According to PBEsol ΔSCF on r²SCAN+rVV10 geometries, a C atom (in C6H20HfN3O3Sn; bonded to 3 H and N; C-N 1.47 Å; one of 2 alike) of the adsorbed product of the step Sn-O-H* + Hf(NMe2)4 → Sn-O-Hf(NMe2)3* + HNMe2 (earlier: SnCl4 binds at O-H and loses Cl as HCl, then H2O replaces the grafted group's Cl with OH, releasing HCl (three times)) on α-cristobalite SiO2(101) with 4.9 single silanols per nm² (coverage 0.61 per nm²) (remark: not checked against measurements; the product may have lower forms) has a core-level C 1s binding-energy shift (relative to C bonded to 3 H and N in gaseous Hf(NMe2)4) of 0.60 eV.